Q: What does r2SCAN give for the La-Au-In compound La<sub>2</sub>Au<sub>2</sub>In<sub>3</sub> (C2/m, No. 12)?
A: The cell volume per atom is 25.4 A^3/atom.

Q: What does r2SCAN+U give for NaAgNpCl6 (P-31c)?
A: The E<sub>form</sub> is -1.77 eV atom⁻¹.

Task: estimate the HSE06 result for AgFeSe<sub>2</sub>O<sub>6</sub> (Pna2<sub>1</sub>, No. 33).
Answer: calculated minimum direct band gap 3.08 eV

Task: estimate the r2SCAN result for the Y-Mg-Au compound Y<sub>5</sub>MgAu<sub>6</sub> (Immm, No. 71).
Answer: ε<sub>2</sub> at 3 eV excluding the intraband (Drude) term 8.2 and ε<sub>2</sub> at 5 eV excluding the intraband (Drude) term 6.2

Task: estimate the r2SCAN result for the La-Ni-Al compound LaNi<sub>2</sub>Al (Pmmn, No. 59).
Answer: closest Ni–Al contact distance 2.43 Å and closest La–Ni contact distance 2.82 Å

Q: What does HSE06 give for the copper cobalt gallium oxide CuCoGaO<sub>4</sub> (Imma, No. 74)?
A: The largest sphere-integrated Co moment magnitude is 2.50 μB, the largest sphere-integrated Cu moment magnitude is 1.06 μB and the largest sphere-integrated O moment magnitude is 0.23 μB.

Q: What does r2SCAN give for NiCu6Zn12 (R-3)?
A: The mean Bader charge on nickel atoms is -0.30 e, the mean Bader charge on copper atoms is -0.19 e and the mean Bader charge on zinc atoms is 0.12 e.

Q: What does r2SCAN give for the Sc-Mn-Pt compound ScMnPt<sub>2</sub> (P4/mmm, No. 123)?
A: The DOS at the Fermi level (SOC included) is 0.30 per eV per atom and the E<sub>coh</sub> (SOC) is 5.41 eV atom⁻¹.

Task: estimate the r2SCAN result for Ag<sub>3</sub>TeSe<sub>4</sub> (C2/m, No. 12).
Answer: DOS at the Fermi level (SOC included) 0.52 per eV per atom

Q: What does r2SCAN give for the yttrium cobalt boride Y<sub>3</sub>Co<sub>7</sub>B<sub>2</sub> (R-3m, No. 166)?
A: The bulk resistivity times mean free path along the axis where the product is largest is 51.5 ×10⁻¹⁶ Ω m².

Q: What does r2SCAN give for Nd<sub>4</sub>CuTe<sub>5</sub>O<sub>15</sub>Cl<sub>3</sub> (C2, No. 5)?
A: The n(Nd 5d) per atom summed over filled states is 1.1, the DOS-weighted average of E − E<sub>VBM</sub> over occupied Nd 5d states is -5.20 eV, the n(Cu 3d) per atom summed over filled states is 9.8, the DOS-weighted average of E − E<sub>VBM</sub> over occupied Cu 3d states is -0.55 eV, the n(Te 5s) per atom summed over filled states is 1.3 and the DOS-weighted average of E − E<sub>VBM</sub> over occupied Te 5s states is -10.09 eV.

Q: What does r2SCAN give for the lanthanum gold nitride La<sub>3</sub>Au<sub>2</sub>N (Cmcm, No. 63)?
A: The La 5d contribution to N(E<sub>F</sub>) in states per eV per La atom is 0.72, the La 4f contribution to N(E<sub>F</sub>) in states per eV per La atom is 0.082, the Au 5d contribution to N(E<sub>F</sub>) in states per eV per Au atom is 0.048 and the N 2p contribution to N(E<sub>F</sub>) in states per eV per N atom is 0.091.